DFT results

Formula	Space group	Case	Method	Result
RuAuBaO5	#74	double counting: following, kelvin: 600	PBEsol+DMFT at 600 K, paramagnetic	DMFT spectral gap in the paramagnetic state 0.0 eV; maximum persistent local moment μ_loc (one Cartesian component, paramagnetic DMFT) 2.2 Bohr magnetons; maximum instantaneous local moment along a single axis (DMFT) 2.58 Bohr magnetons
Ti2OTe2	I4/mmm	double counting: fixed, kelvin: 600	PBEsol+DMFT at 600 K with a fixed double counting, paramagnetic	DMFT spectral gap in the paramagnetic state 0.0 eV; m*/m_band (DMFT) 1.5; DMFT electronic specific heat coefficient per formula unit 12.3 mJ/(mol K²); maximum persistent local moment μ_loc (one Cartesian component, paramagnetic DMFT) 0.3 Bohr magnetons; maximum instantaneous local moment along a single axis (DMFT) 1.52 Bohr magnetons
YMn4Al8	I4/mmm	double counting: fixed, kelvin: 600	PBEsol+DMFT at 600 K with a fixed double counting, paramagnetic	DMFT spectral gap in the paramagnetic state 0.0 eV; m*/m_band (DMFT) 3.5; DMFT electronic specific heat coefficient per formula unit 77.6 mJ/(mol K²); maximum persistent local moment μ_loc (one Cartesian component, paramagnetic DMFT) 1.8 Bohr magnetons; maximum instantaneous local moment along a single axis (DMFT) 2.58 Bohr magnetons
MnMoP	#62	double counting: fixed, kelvin: 600	PBEsol+DMFT at 600 K with a fixed double counting, paramagnetic	DMFT spectral gap in the paramagnetic state 0.0 eV; m*/m_band (DMFT) 2.2; DMFT electronic specific heat coefficient per formula unit 18.5 mJ/(mol K²); maximum persistent local moment μ_loc (one Cartesian component, paramagnetic DMFT) 1.1 Bohr magnetons; maximum instantaneous local moment along a single axis (DMFT) 2.25 Bohr magnetons
CoF3	#140	double counting: following, kelvin: 600	PBEsol+DMFT at 600 K, paramagnetic	DMFT spectral gap in the paramagnetic state 3.9 eV; maximum persistent local moment μ_loc (one Cartesian component, paramagnetic DMFT) 3.8 Bohr magnetons; maximum instantaneous local moment along a single axis (DMFT) 3.82 Bohr magnetons
Ag2La2O5	#55	double counting: following, kelvin: 600	PBEsol+DMFT at 600 K, paramagnetic	DMFT spectral gap in the paramagnetic state 0.0 eV; m*/m_band (DMFT) 1.13; DMFT electronic specific heat coefficient per formula unit 7.1 mJ/(mol K²); maximum persistent local moment μ_loc (one Cartesian component, paramagnetic DMFT) 0.09 Bohr magnetons; maximum instantaneous local moment along a single axis (DMFT) 0.65 Bohr magnetons
AlNi4Mn3	#229	double counting: fixed, kelvin: 600	PBEsol+DMFT at 600 K with a fixed double counting, paramagnetic	DMFT spectral gap in the paramagnetic state 0.0 eV; maximum persistent local moment μ_loc (one Cartesian component, paramagnetic DMFT) 3.6 Bohr magnetons; maximum instantaneous local moment along a single axis (DMFT) 3.73 Bohr magnetons
BeMn	#221	double counting: fixed, kelvin: 600	PBEsol+DMFT at 600 K with a fixed double counting, paramagnetic	DMFT spectral gap in the paramagnetic state 0.0 eV; local magnetic moment at long times in dynamical mean-field theory 2.3 Bohr magnetons; instantaneous local moment (DFT+DMFT) 2.75 Bohr magnetons